First-principles data

Task: estimate the DFT-PBEsol result for 0.64 µm of Ga4As3P, doped to 1e15 cm⁻³.
Answer: mixing enthalpy ΔH_mix relative to the binaries 6.2 meV per atom